| compound | space group | functional | surface energy γ [J/m2] |
|---|---|---|---|
| hexagonal SrZn₅(112̄0) surface | P6/mmm, No. 191 | r2SCAN | 0.93 |